Crystal & Space group & Case & Functional & Calculated bandgap energy [eV] & lab value \\
\hline
HgCaSrGe & P4/nmm & - & r2SCANh & 0.35 & - \\
SrSe3 & P42/ncm & - & r2SCAN+rVV10 & 1.02 & - \\
CdMgSb$_{4}$ & C2 & - & HSE06 hybrid DFT & 0.62 & - \\
Sr$_{3}$CoC$_{3}$N$_{3}$ & P6$_{3}$/m & - & G0W0 with spin-orbit coupling & 2.08 & - \\
cubic ThBa₆O₈ & No. 225 & - & DD-RSH-CAM with spin-orbit coupling & 5.38 & - \\
BiCs & P2$_{1}$/c & - & r2SCAN+rVV10 & 0.46 & - \\
HgI2 & P63/mmc & - & G0W0 with spin-orbit coupling & 1.30 & HgI2 (phase not stated): band gap 2.13 eV (single crystal, red crystal) \\
NaHf3Pt3CuSn2Sb2 & R3m & - & HSE06 hybrid DFT & 0.68 & - \\
NbKS$_{2}$ & P-6m2 & - & HSE06 hybrid DFT & 1.13 & - \\
Al$_{2}$GaTlAs$_{4}$ & P-42$_{1}$m & - & HSE06 hybrid DFT & 0.96 & - \\
PdF2-type NiF2 & Pa-3 & - & r2SCAN+U & 4.66 & NiF2 (P42/mnm): band gap 9.0 eV \\
BaSr2H6 & P-3m1 & - & HSE06+D3 & 1.78 & - \\
discandium trisulfide (Sc$_{2}$S$_{3}$) & Fddd & start: r²SCAN & GW (G₀W₀@r2SCAN) & 2.43 & band gap 2.8 eV \\
molybdenum dioxydichloride (MoO$_{2}$Cl$_{2}$) & Fmm2 & - & HSE06 hybrid DFT & 3.27 & - \\
wurtz-stannite HgCu$_{2}$SiSe$_{4}$ & - & - & HSE06 hybrid DFT & 1.05 & - \\
InAl3Sb4 & P-43m & - & HSE06 hybrid DFT & 1.51 & - \\